Computed values

* breathing pyrochlore CuInCr4Se8: r2SCAN first moment of the normalized copper partial phonon density of states 110 cm⁻¹, first moment of the normalized indium partial phonon density of states 131 cm⁻¹, first moment of the normalized chromium partial phonon density of states 223 cm⁻¹, first moment of the normalized selenium partial phonon density of states 160 cm⁻¹
* Ag2BeGeSe4 [I-4, No. 82], T = 300 K: r2SCAN median mean free path (MFP) of heat-conducting phonons 10 nm, median group velocity of heat-carrying phonons 1.4 km s⁻¹, median phonon scattering time for heat-carrying modes 7.3 ps
* NdHO [P4/nmm, No. 129]: r2SCAN root-mean-square displacement of neodymium along the c axis at 298 K 0.067 angstrom, u_rms of Nd perpendicular to c at 298 K 0.067 angstrom, root-mean-square displacement of oxygen along the c axis at 298 K 0.080 angstrom, u_rms of O perpendicular to c at 298 K 0.076 angstrom, root-mean-square displacement of hydrogen along the c axis at 298 K 0.142 angstrom, u_rms of H perpendicular to c at 298 K 0.147 angstrom
* Sr2CaO3 [P-3m1, No. 164], T = 600 K: r2SCAN frequency at which the normalised accumulated lattice thermal conductivity reaches 50% 75 cm⁻¹, frequency at which the normalised accumulated lattice thermal conductivity reaches 90% 206 cm⁻¹
* GaSnON [Pca2_1, No. 29], T = 300 K: r²SCAN+rVV10 frequency at 50% cumulative lattice thermal conductivity for 100 nm grains 66 cm⁻¹, frequency at 90% cumulative lattice thermal conductivity for 100 nm grains 198 cm⁻¹
* RbZr2(AsO4)3 [R-3c]: r2SCAN electronic contribution to the dielectric constant 3.03, ionic dielectric constant 7.55, refr. index 1.74, Δn 0.027, normal-incidence reflectivity from ε∞ 0.073, electronic polarisability 28.6 Å³ per formula unit
* BaAl(BO3)F2 [P-62c, No. 190]: r2SCAN highest polar longitudinal optical phonon frequency 1384 cm⁻¹
* Gd2OSe2 [Pnma, No. 62]: r2SCAN heat capacity per unit mass at constant volume and 298 K 0.236 kJ/(kg K)
* Ba2Sc2O5 [Ima2, No. 46]: r2SCAN (remark: signs depend on the cell's orientation) ionic contribution to the clamped EO tensor element r33 -1.96 pm/V, ionic contribution to the clamped EO tensor element r13 1.69 pm/V, ionic contribution to the clamped EO tensor element r51 1.33 pm/V, ionic contribution to the clamped EO tensor element r42 0.48 pm/V, ionic contribution to the clamped EO tensor element r23 0.34 pm/V
* Cu2HgSiTe3Se [Cm, No. 8], electrons as charge carriers: HSE06 with spin–orbit coupling Seebeck coefficient at 600 K and a carrier concentration of 1e+18 cm⁻³ -385 uV/K, Seebeck coefficient at 600 K and a carrier concentration of 1e+19 cm⁻³ -206 uV/K, Seebeck coefficient at 600 K and a carrier concentration of 1e+20 cm⁻³ -85 uV/K
* SrLaAlO4 [I4mm, No. 107]: r2SCAN average volume per atom 12.7 Å³ per atom
* Ga2SiTe [I-42d, No. 122]: HSE06 with spin–orbit coupling intrinsic thermopower at 900 K with a scattering rate proportional to the density of states 416 uV/K